Computed values

Q: What does DFT-PBE give for Sc2O2Se in I4/mmm, No. 139?
A: The lowest optical phonon frequency at Γ (imaginary shown as negative) is -29.37 1/cm.

Q: What does DFT-r2SCAN give for SiGe in I-4m2, No. 119?
A: The lowest optical phonon frequency at Γ (imaginary shown as negative) is 91.02 1/cm.

Q: What does EAM (force field) give for intermetallic Co7Cu3 in P3m1, No. 156?
A: The lowest optical phonon frequency at Γ (imaginary shown as negative) is 38.97 1/cm.

Q: What does DFT-r2SCAN give for Mg2Cd2SeTe3 in C2?
A: The lowest optical phonon frequency at Γ (imaginary shown as negative) is 45.17 1/cm, the mean clamped-ion dielectric constant is 5.854 and the n∞ (orientational average) is 2.420.

Q: What does DFT-PBEsol give for CdZnSeTe in P3m1, No. 156 (biaxial ε∥ = +1%, (0001) plane)?
A: The lowest optical phonon frequency at Γ (imaginary shown as negative) is 34.30 1/cm.

Task: estimate the MACE-MPA-0 (machine-learned potential) result for PbGe3O8 in Cmmm, No. 65.
Answer: lowest optical phonon frequency at Γ (imaginary shown as negative) 91.77 1/cm

Task: estimate the MACE-MPA-0 (machine-learned potential) result for HgZnSeTe in P2, No. 3.
Answer: lowest optical phonon frequency at Γ (imaginary shown as negative) 18.61 1/cm

Task: estimate the DFT-PBEsol result for Sc2AlN3 (scandium aluminum nitride) in P-3m1, No. 164 ([0001] axis strained uniaxially by -0.8%).
Answer: lowest optical phonon frequency at Γ (imaginary shown as negative) 190.0 1/cm

Task: estimate the DFT-PBE result for a two-dimensional crystal of TaAsCl.
Answer: lowest optical phonon frequency at Γ (imaginary shown as negative) 93.87 1/cm

Task: estimate the DFT-PBEsol result for Na3As (sodium arsenide) in Fm-3m, No. 225 ([110] axis strained uniaxially by -1.5%).
Answer: lowest optical phonon frequency at Γ (imaginary shown as negative) 90.20 1/cm

Q: What does DFT (LDA) give for ScBSb2 in P3m1?
A: The lowest optical phonon frequency at Γ (imaginary shown as negative) is -28.17 1/cm.

Task: estimate the DFT (LDA) result for GeSi3 in R3m (-0.75% biaxial strain in the (0001) plane).
Answer: lowest optical phonon frequency at Γ (imaginary shown as negative) 94.71 1/cm

Task: estimate the optB88-vdW result for HfSnS2Se2 in P3m1, No. 156 (at a pressure of 4 GPa).
Answer: lowest optical phonon frequency at Γ (imaginary shown as negative) 36.86 1/cm

Task: estimate the PET-OMat-S (machine-learned potential) result for cubic perovskite PbTiO3 (at a pressure of 8 GPa).
Answer: lowest optical phonon frequency at Γ (imaginary shown as negative) -138.0 1/cm

Q: What does Stillinger-Weber (force field) give for CdHg2Se3 (cadmium mercury selenide) in Imm2, No. 44?
A: The lowest optical phonon frequency at Γ (imaginary shown as negative) is 58.39 1/cm.

Task: estimate the SevenNet-l3i5+D3(BJ) (machine-learned potential) result for chalcopyrite CdGeAs2.
Answer: lowest optical phonon frequency at Γ (imaginary shown as negative) 40.12 1/cm